Relaxed structures from a DFT study of Cu on Al's site at the Al core of the 90° Shockley partial in AlAs (F-43m)

They can include metastable forms and reference structures, such as a clean host or a free molecule. Learned potentials proposed many of the starting structures, and made any amorphous part.

The defect in the dipole's cell (Al287As288Cu, charge +2), relaxed in r2SCAN:
576
Lattice="19.6482 -19.728 0.0167 22.0094 19.728 -0.0284 0 0 16.0645" pbc="T T T"
As 20.447 -16.86 0.02
Al 22.74 -16.023 0.031
As 15.686 -13.569 0.015
As 22.637 -13.563 0.016
Al 18.012 -12.745 0.014
Al 24.919 -12.693 0.012
As 10.991 -10.282 0.026
Al 29.541 -6.205 0.016
Al 8.635 -6.122 0.021
As 29.609 -3.74 0.01
As 8.572 -3.647 0.028
Al 3.835 -2.869 0.023
Al 1.133 0.415 0.025
As 35.481 2.825 0.011
As 7.656 2.895 0.012
Al 37.809 3.698 -0.009
As 30.647 6.109 0.037
As 16.716 6.159 -0.01
As 23.626 6.171 -0.01
Al 19.021 6.981 -0.013
Al 25.959 6.988 0
Al 32.988 6.957 0.006
As 12.158 9.45 -0.015
As 19.06 9.437 -0.001
As 26.004 9.454 -0.001
Al 14.464 10.232 0.022
Al 21.363 10.274 -0.008
Al 28.333 10.279 0.013
As 21.332 12.736 -0.01
As 28.321 12.752 -0.001
Al 16.732 13.487 -0.007
Al 23.641 13.562 -0.009
As 23.533 16.023 -0.018
Al 18.901 16.828 -0.022
As 3.481 -0.42 0.094
Al 8.099 0.451 0.122
Cu 14.035 0.633 0.129
Al 30.63 3.628 0.095
As 14.438 12.675 0.069
Al 31.929 -3.016 0.226
As 32.486 -0.61 0.743
Al 11.825 0.704 1.555
As 34.789 -0.619 1.749
As 12.252 -3.627 1.887
As 28.844 -0.47 1.932
Al 17.355 0.409 1.925
Al 24.361 0.429 1.915
As 16.99 -16.851 2.019
Al 19.302 -16.021 2.028
As 19.18 -13.565 2.021
As 26.069 -13.518 2.002
Al 14.481 -12.778 2.024
Al 21.488 -12.739 2.021
As 14.479 -10.295 2.018
As 21.454 -10.28 2.01
As 28.337 -10.257 1.998
Al 16.817 -9.468 2.013
Al 30.652 -9.504 2.005
Al 9.826 -9.424 2.037
Al 23.757 -9.445 2.011
As 30.646 -7.075 2.01
As 16.863 -6.999 2.006
As 23.79 -6.988 2.001
As 9.841 -6.93 2.028
Al 19.198 -6.175 2.001
Al 26.097 -6.176 2.001
Al 12.189 -6.109 1.967
As 5.061 -3.671 2.034
As 19.331 -3.712 1.992
As 26.195 -3.715 1.99
Al 35.16 -3.049 2.016
Al 14.663 -2.864 1.968
Al 21.669 -2.868 1.985
Al 28.503 -2.929 2.008
As 14.999 -0.441 1.958
As 22.01 -0.417 1.951
Al 39.348 0.427 1.978
As 4.242 2.866 2.014
As 17.703 2.855 1.964
As 24.677 2.877 1.978
As 10.991 2.978 1.963
Al 34.201 3.576 2.021
Al 20.025 3.693 1.976
Al 27.049 3.68 1.994
Al 6.493 3.766 1.986
Al 13.246 3.864 1.966
As 27.132 6.147 2.004
As 34.15 6.072 2.005
As 20.158 6.152 1.993
As 13.294 6.282 2.01
Al 8.707 7.037 1.963
Al 15.61 7.005 1.998
Al 22.473 6.994 1.996
Al 29.48 6.952 2.049
As 15.62 9.443 2.024
As 29.512 9.438 2.022
As 22.521 9.456 2.001
Al 17.917 10.259 2.007
Al 24.84 10.286 2.005
As 17.88 12.711 2.011
As 24.823 12.752 2.001
Al 20.171 13.549 2
Al 27.145 13.589 2.008
As 20.057 16.007 1.988
Al 22.346 16.847 1.989
As 22.028 19.303 2.002
Al 32.94 -6.301 2.119
Al 7.386 -2.798 2.066
Al 4.69 0.426 2.071
As 7.094 -0.342 2.204
As 31.763 2.78 2.151
As 32.898 -3.867 2.264
Al 31.077 0.411 2.471
As 11.828 -0.407 3.788
Al 11.194 -2.802 3.941
As 18.51 -0.425 3.944
As 38.136 -0.427 3.925
Al 27.693 0.418 3.888
Al 35.753 0.412 3.888
As 20.46 -16.859 4.034
Al 22.755 -16.027 4.04
As 15.682 -13.577 4.027
As 22.636 -13.572 4.029
Al 18.009 -12.751 4.026
Al 24.926 -12.734 4.022
As 10.992 -10.29 4.038
As 17.984 -10.289 4.019
As 24.886 -10.286 4.016
Al 20.304 -9.463 4.017
Al 27.185 -9.481 4.008
Al 13.319 -9.43 4.02
As 20.346 -7.001 4.007
As 27.186 -7.044 4.009
As 13.344 -6.938 4.002
Al 29.502 -6.331 4.018
Al 15.706 -6.162 4.011
Al 22.66 -6.164 4.006
Al 8.69 -6.037 4.04
As 29.493 -3.913 4
As 36.297 -3.772 4.046
As 15.807 -3.694 3.999
As 22.785 -3.704 3.994
As 8.725 -3.514 4.049
Al 3.82 -2.875 4.033
Al 18.183 -2.879 3.992
Al 25.102 -2.875 3.993
As 25.387 -0.419 3.961
Al 1.169 0.419 4.017
Al 14.104 0.426 4.013
Al 20.876 0.419 3.96
As 28.203 2.84 4.025
As 14.324 2.885 3.953
As 21.171 2.87 3.982
As 35.459 2.853 4.009
As 7.569 3.012 4.02
Al 16.625 3.702 3.98
Al 23.512 3.707 3.985
Al 37.804 3.691 3.991
Al 9.847 3.827 3.975
As 16.721 6.154 4.006
As 23.634 6.17 3.999
As 9.853 6.26 3.966
Al 32.99 6.946 4.02
Al 19.027 6.978 4.001
Al 25.968 6.995 4.008
Al 12.147 7.053 4.006
As 19.059 9.432 4.01
As 12.149 9.48 4.017
As 26.02 9.468 4.01
Al 14.47 10.218 4.039
Al 21.362 10.271 4.009
Al 28.353 10.307 4.022
As 21.329 12.731 4.007
As 28.366 12.797 4.012
Al 16.732 13.5 4.028
Al 23.637 13.558 4.006
As 23.524 16.018 3.998
Al 18.896 16.848 3.986
As 3.513 -0.418 4.051
Al 30.618 3.622 4.148
As 30.643 6.103 4.081
As 14.456 12.651 4.086
Al 31.705 -3.041 4.265
Al 8.053 0.618 4.312
As 31.186 -0.623 4.799
Al 10.38 0.689 5.403
As 28.871 -0.615 5.77
As 34.818 -0.483 5.927
Al 39.324 0.415 5.943
Al 13.244 3.78 5.924
As 16.97 -16.86 6.03
Al 19.29 -16.033 6.038
As 19.171 -13.575 6.037
As 26.064 -13.516 6.048
Al 14.517 -12.74 6.036
Al 21.481 -12.749 6.036
As 14.496 -10.269 6.024
As 21.446 -10.29 6.027
As 28.337 -10.257 6.019
Al 16.831 -9.46 6.026
Al 23.749 -9.457 6.021
Al 30.646 -9.485 6.043
Al 9.83 -9.425 6.046
As 30.644 -7.05 6.049
As 16.873 -6.995 6.014
As 23.776 -7.003 6.016
As 9.847 -6.928 6.044
Al 19.206 -6.172 6.012
Al 26.083 -6.206 6.017
Al 12.193 -6.098 6.028
As 26.157 -3.756 6.011
As 5.03 -3.705 6.035
As 19.336 -3.708 5.995
As 12.253 -3.596 6.035
Al 28.467 -3.034 5.997
Al 14.677 -2.901 6.037
Al 21.675 -2.867 6.001
Al 35.136 -2.947 6.035
Al 7.345 -2.836 6.041
As 15.121 -0.449 6.033
As 21.987 -0.414 5.982
Al 17.485 0.414 5.993
Al 24.323 0.441 5.98
As 4.231 2.871 6.043
As 17.729 2.866 5.999
As 24.656 2.887 6.002
As 10.97 2.997 5.96
Al 20.056 3.7 6
Al 27.017 3.702 6.008
Al 6.487 3.769 6.043
As 13.29 6.212 5.996
As 20.165 6.158 6.01
As 27.123 6.165 6.022
As 34.198 6.151 6.027
Al 8.706 7.032 5.984
Al 15.599 6.99 6.01
Al 22.482 6.991 6.01
As 15.614 9.429 6.045
As 22.52 9.451 6.016
As 29.509 9.455 6.037
Al 17.916 10.242 6.019
Al 24.839 10.275 6.018
As 17.888 12.691 6.024
As 24.812 12.738 6.014
Al 20.172 13.552 6.013
Al 27.132 13.564 6.015
As 20.056 16.015 5.998
Al 22.347 16.854 6.004
As 22.036 19.312 5.986
Al 32.949 -6.293 6.105
Al 4.536 0.417 6.108
Al 34.279 3.687 6.053
Al 29.469 6.975 6.064
As 32.916 -3.855 6.192
As 6.837 -0.424 6.175
As 31.943 2.83 6.171
Al 32.6 0.453 6.485
As 10.507 -0.347 7.783
As 25.538 -0.413 7.931
Al 27.929 0.423 7.902
Al 35.978 0.393 7.889
As 15.686 -13.57 8.047
As 22.635 -13.563 8.046
Al 18.013 -12.747 8.047
Al 24.916 -12.693 8.04
As 17.984 -10.284 8.039
As 24.897 -10.246 8.033
Al 13.327 -9.453 8.036
Al 20.305 -9.459 8.035
Al 27.202 -9.438 8.023
As 13.371 -6.975 8.015
As 20.344 -6.995 8.025
As 27.229 -6.987 8.027
Al 15.724 -6.185 8.028
Al 22.662 -6.161 8.024
Al 29.539 -6.202 8.048
As 36.29 -3.797 8.023
As 15.86 -3.719 8.02
As 22.791 -3.696 8.012
As 29.608 -3.737 8.043
Al 18.223 -2.891 8.013
Al 25.113 -2.86 8.011
Al 10.892 -2.817 7.983
As 18.57 -0.439 8.002
As 38.287 -0.437 7.984
Al 20.897 0.422 7.999
Al 14.457 0.656 8.027
As 35.481 2.825 8.043
As 7.629 2.886 8.032
As 21.182 2.873 8.011
As 28.231 2.861 7.996
As 14.313 3.03 8.002
Al 16.672 3.749 8.014
Al 23.517 3.716 8.014
Al 37.81 3.697 8.024
Al 9.845 3.823 7.951
As 9.848 6.248 7.995
As 16.729 6.186 8.025
As 23.63 6.173 8.023
Al 12.156 7.004 8.006
Al 19.042 6.993 8.022
Al 25.963 6.989 8.033
Al 32.988 6.956 8.038
As 12.158 9.436 8.019
As 19.063 9.444 8.031
As 26.005 9.454 8.031
Al 21.368 10.278 8.025
Al 28.334 10.277 8.046
As 21.332 12.738 8.023
As 28.318 12.75 8.031
Al 16.731 13.484 8.026
Al 23.641 13.563 8.023
As 23.532 16.023 8.014
Al 18.9 16.827 8.011
As 20.445 -16.86 8.051
Al 22.738 -16.022 8.057
As 10.99 -10.282 8.058
Al 8.632 -6.13 8.054
As 8.56 -3.655 8.059
Al 3.833 -2.869 8.053
As 3.476 -0.421 8.13
Al 1.127 0.414 8.06
Al 8.04 0.435 8.11
Al 30.63 3.628 8.127
As 30.647 6.11 8.07
Al 14.462 10.227 8.054
As 14.437 12.67 8.101
Al 31.928 -3.016 8.259
As 32.485 -0.61 8.776
As 34.788 -0.619 9.782
As 12.256 -3.624 9.929
Al 11.035 0.655 9.901
As 26.063 -13.519 10.033
As 14.48 -10.296 10.05
As 21.455 -10.281 10.043
As 28.333 -10.249 10.027
Al 16.818 -9.47 10.048
Al 30.649 -9.503 10.034
Al 23.758 -9.445 10.043
As 30.645 -7.074 10.04
As 16.866 -7 10.046
As 23.789 -6.988 10.033
Al 19.202 -6.177 10.035
Al 26.097 -6.176 10.032
Al 12.194 -6.115 10.001
As 19.338 -3.712 10.03
As 26.194 -3.715 10.022
Al 35.16 -3.05 10.048
Al 14.678 -2.887 9.998
Al 21.676 -2.867 10.02
Al 28.501 -2.927 10.041
As 28.841 -0.468 9.964
As 15.115 -0.429 10.045
As 22.018 -0.416 9.996
Al 17.487 0.417 10.009
Al 24.368 0.43 9.952
Al 39.348 0.427 10.012
As 4.235 2.867 10.045
As 17.733 2.868 10.022
As 24.68 2.879 10.014
As 10.91 3.041 10.013
Al 20.057 3.704 10.021
Al 27.051 3.68 10.028
Al 6.482 3.767 10.02
As 27.134 6.148 10.037
As 34.15 6.072 10.037
As 13.28 6.22 10.029
As 20.166 6.16 10.03
Al 8.694 7.048 9.996
Al 15.597 6.986 10.042
Al 22.482 6.999 10.032
As 22.523 9.46 10.034
Al 17.91 10.25 10.041
Al 24.843 10.288 10.038
As 17.876 12.704 10.044
As 24.824 12.755 10.034
Al 20.168 13.545 10.033
Al 27.146 13.59 10.041
As 20.056 16.005 10.021
Al 22.345 16.846 10.022
As 22.029 19.303 10.039
As 16.992 -16.851 10.052
Al 19.305 -16.022 10.061
As 19.182 -13.566 10.055
Al 14.482 -12.778 10.056
Al 21.489 -12.74 10.055
Al 9.828 -9.424 10.07
As 9.842 -6.928 10.061
As 5.059 -3.668 10.067
Al 7.383 -2.8 10.1
Al 4.687 0.431 10.105
Al 34.201 3.576 10.053
Al 13.231 3.79 10.066
Al 29.482 6.952 10.082
As 15.61 9.427 10.057
As 29.513 9.439 10.055
Al 32.94 -6.302 10.151
As 7.103 -0.337 10.235
As 31.762 2.781 10.184
As 32.898 -3.868 10.295
Al 31.076 0.412 10.503
As 11.843 -0.46 11.876
Al 27.694 0.418 11.923
Al 35.753 0.413 11.92
As 24.887 -10.286 12.049
Al 27.184 -9.479 12.043
As 20.346 -7.001 12.042
As 27.186 -7.043 12.042
As 13.348 -6.938 12.035
Al 29.502 -6.33 12.048
Al 22.661 -6.164 12.04
Al 15.704 -6.145 12.044
As 29.493 -3.912 12.031
As 15.805 -3.671 12.041
As 22.785 -3.704 12.031
Al 11.177 -2.853 12.003
Al 18.186 -2.874 12.028
Al 25.103 -2.875 12.027
As 18.529 -0.424 12.043
As 25.388 -0.419 11.998
As 38.136 -0.428 11.958
Al 20.886 0.419 12.015
As 14.322 2.89 12.028
As 21.176 2.871 12.03
As 35.459 2.853 12.041
Al 16.628 3.704 12.041
Al 23.516 3.708 12.024
Al 37.805 3.691 12.024
As 16.717 6.155 12.045
As 23.636 6.171 12.035
As 9.84 6.297 12.007
Al 12.147 7.048 12.032
Al 19.025 6.978 12.039
Al 25.969 6.996 12.042
As 19.058 9.432 12.044
As 12.15 9.476 12.037
As 26.02 9.468 12.043
Al 21.362 10.271 12.042
As 21.33 12.732 12.04
As 28.364 12.796 12.045
Al 23.637 13.56 12.039
As 23.526 16.02 12.031
Al 18.896 16.847 12.019
As 20.463 -16.859 12.068
Al 22.759 -16.026 12.08
As 15.683 -13.577 12.059
As 22.637 -13.572 12.064
Al 18.01 -12.751 12.06
Al 24.927 -12.735 12.06
As 10.993 -10.289 12.071
As 17.985 -10.289 12.054
Al 20.305 -9.463 12.05
Al 13.321 -9.429 12.052
Al 8.687 -6.044 12.076
As 36.297 -3.773 12.078
As 8.713 -3.522 12.084
Al 3.823 -2.872 12.069
As 3.525 -0.413 12.091
Al 1.176 0.42 12.053
Al 14.124 0.442 12.113
As 28.204 2.84 12.059
As 7.544 3.012 12.059
Al 9.796 3.878 12.058
As 30.644 6.104 12.114
Al 32.99 6.947 12.053
Al 14.469 10.217 12.073
Al 28.352 10.306 12.056
As 14.456 12.65 12.117
Al 16.732 13.499 12.06
Al 30.618 3.622 12.181
Al 31.705 -3.041 12.296
Al 8.082 0.63 12.353
As 31.187 -0.623 12.83
Al 10.408 0.655 13.499
As 28.873 -0.616 13.803
As 16.869 -6.986 14.044
As 23.776 -7.004 14.05
Al 19.203 -6.168 14.046
As 26.157 -3.756 14.044
As 19.331 -3.707 14.034
Al 28.468 -3.036 14.03
Al 21.669 -2.868 14.036
As 34.818 -0.483 13.959
As 21.99 -0.416 14.031
Al 17.348 0.394 14.049
Al 24.323 0.44 14.019
Al 39.325 0.416 13.974
As 17.709 2.847 14.048
As 24.658 2.886 14.039
As 10.962 2.996 13.976
Al 20.027 3.691 14.039
Al 27.018 3.702 14.043
Al 13.24 3.793 14.024
As 13.281 6.228 14.02
As 20.159 6.151 14.045
Al 8.706 7.043 14.04
Al 22.475 6.988 14.044
As 22.519 9.449 14.048
As 24.814 12.739 14.046
Al 20.172 13.553 14.046
Al 27.135 13.568 14.05
As 20.057 16.016 14.03
Al 22.348 16.854 14.037
As 22.038 19.313 14.018
As 16.971 -16.86 14.062
Al 19.292 -16.032 14.072
As 19.172 -13.574 14.07
As 26.067 -13.515 14.086
Al 14.517 -12.738 14.068
Al 21.482 -12.749 14.07
As 14.496 -10.268 14.057
As 21.448 -10.29 14.061
As 28.337 -10.249 14.057
Al 16.829 -9.452 14.057
Al 23.75 -9.457 14.055
Al 30.649 -9.485 14.07
Al 9.831 -9.423 14.08
As 30.645 -7.051 14.077
As 9.851 -6.926 14.078
Al 32.95 -6.292 14.136
Al 26.084 -6.207 14.051
Al 12.2 -6.094 14.063
As 5.035 -3.699 14.069
As 12.281 -3.604 14.071
Al 35.137 -2.946 14.067
Al 7.349 -2.823 14.086
Al 14.691 -2.783 14.07
Al 4.564 0.419 14.147
As 4.235 2.871 14.084
Al 34.28 3.688 14.084
Al 6.491 3.769 14.099
As 27.123 6.164 14.056
As 34.199 6.151 14.06
Al 15.591 6.99 14.055
Al 29.469 6.976 14.097
As 15.614 9.431 14.077
As 29.51 9.456 14.07
Al 17.915 10.243 14.054
Al 24.838 10.275 14.051
As 17.888 12.692 14.056
As 32.916 -3.854 14.224
As 6.875 -0.404 14.232
As 14.992 -0.353 14.206
As 31.944 2.83 14.204
Al 32.601 0.453 14.517
As 10.51 -0.343 15.819
Al 27.931 0.422 15.936
Al 35.978 0.394 15.92
As 15.842 -3.704 16.045
As 22.789 -3.698 16.045
Al 18.198 -2.881 16.047
Al 25.112 -2.862 16.044
Al 10.907 -2.798 15.994
As 18.528 -0.434 16.025
As 25.542 -0.415 15.965
As 38.287 -0.436 16.014
Al 20.857 0.419 16.029
As 21.171 2.868 16.042
As 28.232 2.86 16.029
As 14.242 2.96 16.038
Al 16.559 3.704 16.035
Al 23.506 3.713 16.046
Al 9.894 3.803 16.01
As 9.863 6.237 16.031
Al 12.163 7.019 16.041
As 17.982 -10.281 16.069
As 24.899 -10.246 16.067
Al 13.327 -9.45 16.069
Al 20.304 -9.458 16.067
Al 27.204 -9.436 16.062
As 13.372 -6.975 16.051
As 20.343 -6.995 16.057
As 27.23 -6.986 16.062
Al 15.719 -6.163 16.056
Al 22.66 -6.162 16.057
As 36.291 -3.794 16.055
